Task: estimate the optB88-vdW//rev-vdW-DF2 result for the elementary step CH$_{2}$* → CH* + H* at the Al/Co-terminated (110) surface of CoAl (remark: not checked against measurements).
Answer: reaction energy at infinite separation of the adsorbed species -0.65 eV

Q: What does r2SCAN meta-GGA give for a Ga atom (bonded to 4 O; 3.65 Å from the defect) at interstitial H (charge +1; as a hydroxyl; nearest metals In at 2.7 Å, Zn at 2.8 Å, In at 2.8 Å, In at 3.1 Å and In at 3.1 Å) in a-InGaZnO$_{4}$ (cooling rate 270 K/ps) (remark: not checked against measurements; a learned potential made the glass; includes a lasting rearrangement of the glass; without the cell's charged background, about 0.2 eV higher per unit of positive charge; with the core hole its sign may differ)?
A: The ΔE$_{B}$(Ga 1s, initial state) with respect to the pristine-film Ga average is 0.66 eV and the initial-state ΔBE(Ga 1s) vs. the same atom without the defect is 0.00 eV.

Task: estimate the r2SCAN meta-GGA result for the Ta$_{i}$ defect in bixbyite In$_{2}$O$_{3}$ (remark: this charge state isn't settled).
Answer: nearest-neighbour Ta–O distance, charge state +5 1.95 Å and nearest-neighbour Ta–O distance, charge state +4 1.96 Å

Q: What does r2SCAN + transition-state theory give for V_O in a-In-Zn-O (In:Zn = 1:2) (independent structural model 3 with 156 atoms) (remark: a learned potential made the glass; not checked against measurements)?
A: The E$_{a}$(D) of the defect (q = +2, 100–400 °C) is 1.32 eV and the log10 of the Arrhenius prefactor of the diffusivity in cm²/s for charge +2 between 100 and 400 °C is -1.7.

Q: What does ωB97X-D3(BJ) give for gaseous TiMe2⁻ (doublet, anion of: dimethyltitanium)?
A: The ZPE is 1.784 eV.

Task: estimate the r2SCAN+rVV10 result for a free-standing (111) film of 5 cation layers cut from polar orthorhombic (Pca21) HfO2 (polar axis c, with 2 × (O replaced by NH) on each face per 45 Å² cell) (remark: not checked against measurements; sensitive to the arrangement of H; the k-mesh can miss a band edge).
Answer: bulk-based EA of the positively polarized surface 0.34 eV and depth of the bulk conduction band minimum below the vacuum level of the negative polar face 1.83 eV

Q: What does r2SCAN meta-GGA give for wurtzite AlN with Ga on 8.33% of the cation sites and Gd on 8.33% of the cation sites (stress-free, one quasi-random Al40Ga4Gd4N48 cell)?
A: The static k value perpendicular to the c-axis at fixed strain is 8.81 and the static dielectric constant along c at fixed strain is 10.27.

Task: estimate the r2SCAN+rVV10 result for perovskite SrZrO3 ((001) film at -3% biaxial strain, space group P21/m) (remark: not checked against measurements).
Answer: Zr-site ECoN 5.9, Δr$_{max}$(Zr) from the ideal site 0.00 Å and Δr$_{max}$(O) from the ideal site 0.53 Å

Task: estimate the ωB97X-D3(BJ) result for gaseous Ni(MeCp)2 (name: bis(methylcyclopentadienyl)nickel).
Answer: Hirshfeld charge on Ni 0.22 e, Hirshfeld charge on each methylcyclopentadienyl ligand -0.11 e, Hirshfeld spin population on the Ni atom 1.33 and Hirshfeld spin population on each methylcyclopentadienyl ligand 0.34

Task: estimate the r2SCAN + Boltzmann transport with a constant mean free path result for D1a WNi$_{4}$ (r²SCAN geometry) (remark: this method missed its lab check).
Answer: ordinary low-field Hall coefficient R$_{H}$ for B ∥ a at 295 K (negative for electrons) 0.737 ×10⁻¹⁰ m³/C, ordinary part of the weak-field Hall coefficient at 295 K for H//c (R$_{H}$ < 0 if electron-like) 1.60 ×10⁻¹⁰ m³/C and orientation-averaged normal Hall coefficient at 295 K (low field, negative for n-type conduction) 1.02 ×10⁻¹⁰ m³/C

Q: What does RPBE-D3//r2SCAN+rVV10 give for AlMe2Cl adsorbed on hydroxylated MgO(111), with 13.1 bridging OH per nm² (molecularly adsorbed at 1.09 per nm²) (remark: not checked against measurements)?
A: The adsorption energy referenced to ½ [Me2AlCl]2 is -1.51 eV.

Task: estimate the r2SCAN+rVV10 result for a surface Si atom (bonded to H and 2 Si, and to Ge of the adsorbate; level with the adsorbate-free surface's top heavy atom) beside reacted GeCl4 (split into Cl3Ge (on Si) and Cl (on Si)) on H-terminated Si(100)-(2×1) (one H per dimer atom) (adsorbate coverage of 0.85 per nm²) (remark: other products may be lower).
Answer: Si-H bond distance 1.50 Å, length of the shortest silicon–silicon bond 2.34 Å, d$_{max}$(Si–Si) 2.37 Å and Si–Ge bond length to the adsorbate 2.41 Å